According to r2SCAN, Au on Si's site next to interstitial O in diamond cubic Si in Fd-3m (charge -1, Cs symmetry, local vibrational mode: the 2nd highest of 2, mostly of atoms other than the defect's O) has a mode KE fraction on one Si at 1.62 Å from defect O (higher of 2 values) of 0.50, a fraction of the mode's kinetic energy on a Si atom 1.62 Å from the defect's O atom (smaller fraction of 2 such atoms) of 0.44 and a fraction of the mode's kinetic energy localized on the defect's O atom of 0.02.
According to r2SCAN, Ge_{In}–C_{O} in c-In₂O₃ (charge +3, C1 symmetry, local vibrational mode: the 4th highest of 4) has a fraction of the mode's kinetic energy localized on the defect's C atom of 0.56, a fractional contribution to the mode kinetic energy from an O atom in the neighbourhood of the defect of 0.15, a normalized kinetic energy distribution (KED) weight in the mode for a neighboring O atom 1.28 Å away from the defect's C of 0.12, a normalized kinetic energy distribution (KED) weight in the mode for a neighboring O atom 1.29 Å away from the defect's C of 0.06 and a displacement angle θ relative to ⟨110⟩ (defect C) of 8 °.
At the r2SCAN level, P_{C}–Cl_{C} in 4H-SiC in P6₃mc (4H polytype, charge -1, C1 symmetry, local vibrational mode: the highest of 2, in a phonon gap) shows a fraction of the mode's kinetic energy localized on the defect's P atom of 0.45, a kinetic energy fraction of the mode localized on a Si neighbor at 2.09 Å from the defect P of 0.18, a mode KE fraction on one Si at 2.12 Å from defect P (higher of 2 values) of 0.08, a fraction of the mode's kinetic energy on a Si atom 2.12 Å from the defect's P atom (smaller fraction of 2 such atoms) of 0.04, a kinetic energy fraction of the mode localized on a Si neighbor at 2.15 Å from the defect P of 0.03 and an angle between the c axis and the displacement of the defect P atom of 64 °.
At the r2SCAN level, Hᵢ–Sn_{Zn} in wurtzite ZnO in P6₃mc (charge +1, Cs symmetry, local vibrational mode: the 2nd highest of 4, a bend or wag of H across its bond to O) shows a fraction of the mode's kinetic energy localized on the defect's H atom of 0.93, a normalized kinetic energy distribution (KED) weight in the mode for a neighboring O atom 0.97 Å away from the defect's H of 0.05 and an angle between the c axis and the displacement of the defect H atom of 17 °.